According to SG4, GaPd2Y3 in No. 123 has a density of states within about 0.2 eV of the Fermi level of 0.592 states/eV per atom.